Calculated properties

Task: estimate the DFT (r2SCAN) result for γ′-tetrairon nitride.
Answer: root-mean-square band velocity at E_F 3.08 10⁵ m/s and difference in squared plasma frequency (majority spin minus minority spin) 2.9 eV²